First-principles data

We ran r2SCAN+rVV10//rev-vdW-DF2 on *IrCl₃ → *IrCl₂ + *Cl on Ir(111) predosed with silicon to 7.8 atoms nm⁻² (slab area 1.03 × 10⁻¹⁴ cm² per cell) (remark: the same calculation in rev-vdW-DF2 missed its lab check on clean surfaces' barriers; the surface itself rearranges) and found that its energy of the transition state relative to the gas-phase reactant is -5.31 eV. We ran r2SCAN+rVV10//rev-vdW-DF2 on the reaction (CH3)2NNH2* → CH3N(CH2)NH2* + H* on Rh(111) precovered with 1.9 (MeCp) per nm² (1.57 nm² cell) (remark: the same calculation in rev-vdW-DF2 missed its lab check on clean surfaces' barriers; any barrier to entering the layer is left out; the slab's lower magnetic state isn't used) and found that its energy of the transition state relative to the gas-phase reactant is -0.77 eV. When CH$_3$CH$_2$OH* → CH$_3$CH$_2$O* + H* on Ru(0001) already carrying 2.9 × 10¹⁴ PF$_3$/cm² (surface cell area 1.02 nm²) is calculated with rev-vdW-DF2 (remark: this method missed its lab check on clean surfaces' barriers; any barrier to entering the layer is left out), the energy of the transition state relative to the gas-phase reactant is -0.20 eV. We ran r2SCAN+rVV10//rev-vdW-DF2 on the reaction MoOF4* → MoF4* + O* on Mo(110) precovered with 7.1 CH3 per nm² (1.12 nm² cell) (remark: the same calculation in rev-vdW-DF2 missed its lab check on clean surfaces' barriers; the layer rearranges into a higher form than its reference, and a lower one may exist; any barrier to entering the layer is left out) and found that its energy of the transition state relative to the gas-phase reactant is -2.10 eV.